First-principles data

Within DFT (PBE), the neutral aluminum vacancy (V$_{\mathrm{Al}}$) (site 1 of 4) in Al$_2$GaN$_3$ in No. 156 (48-atom cell) is found to have an average nearest-neighbor outward relaxation at the defect site of 0.225 Å and a largest host-atom relaxation distance of 0.227 Å.

The neutral carbon vacancy (V$_{\mathrm{C}}$) in PdK$_2$C$_2$ in No. 164 (30-atom cell) was studied in DFT (PBE), where its average nearest-neighbor outward relaxation at the defect site equals -0.300 Å and its largest host-atom relaxation distance equals 0.300 Å.

Within r2SCAN meta-GGA, the neutral zirconium vacancy (V$_{\mathrm{Zr}}$) in BiCoZr in No. 216 (24-atom cell) is found to have an average nearest-neighbor outward relaxation at the defect site of 0.007 Å and a largest host-atom relaxation distance of 0.044 Å.

A neutral Al-on-Ti antisite (site 3 of 3) in Ti5Al2C3 in R-3m (40-atom cell) was studied in DFT-LDA, where its average nearest-neighbor outward relaxation at the defect site equals 0.030 Å and its largest host-atom relaxation distance equals 0.030 Å.

Within DFT-LDA, a neutral Ti-on-Al antisite (next to 8 Al, 3 Nb and 1 Ti) in TiNbAl6 in C2/m (24-atom cell) is found to have an average nearest-neighbor outward relaxation at the defect site of -0.007 Å and a largest host-atom relaxation distance of 0.035 Å.

Within DFT (PBEsol), a neutral Mg vacancy (site 1 of 2) in Mg2TaMoO6 in R3 (40-atom cell) (remark: not the ground state) is found to have an average nearest-neighbor outward relaxation at the defect site of 0.153 Å and a largest host-atom relaxation distance of 0.209 Å.

The neutral cadmium vacancy (V$_{\mathrm{Cd}}$) in cubic cadmium telluride (32-atom cell) was studied in r2SCAN meta-GGA, where its average nearest-neighbor outward relaxation at the defect site equals -0.238 Å and its largest host-atom relaxation distance equals 0.238 Å.

The neutral iron vacancy (V$_{\mathrm{Fe}}$) (site 2 of 2) in BiGaFe$_6$ in No. 187 (24-atom cell) was studied in DFT (PBEsol), where its average nearest-neighbor outward relaxation at the defect site equals -0.010 Å and its largest host-atom relaxation distance equals 0.295 Å.

Within DFT (PBE), a neutral aluminum-on-arsenic antisite (Al$_{\mathrm{As}}$) in zinc-blende aluminum arsenide (32-atom cell) is found to have an average nearest-neighbor outward relaxation at the defect site of 0.094 Å and a largest host-atom relaxation distance of 0.094 Å.

Within DFT (PBEsol), a neutral Cd vacancy in Cd4Se3S in P-43m (32-atom cell) is found to have an average nearest-neighbor outward relaxation at the defect site of -0.212 Å and a largest host-atom relaxation distance of 0.263 Å.

The neutral molybdenum vacancy (V$_{\mathrm{Mo}}$) in MoNbS$_2$Se$_2$ in No. 187 (24-atom cell) was studied in r²SCAN+D3(BJ), where its average nearest-neighbor outward relaxation at the defect site equals 0.004 Å and its largest host-atom relaxation distance equals 0.052 Å.

Within DFT (PBE), the neutral titanium vacancy (V$_{\mathrm{Ti}}$) (site 1 of 2) in Ti$_3$GeO$_8$ in No. 10 (48-atom cell) is found to have an average nearest-neighbor outward relaxation at the defect site of 0.148 Å and a largest host-atom relaxation distance of 0.198 Å.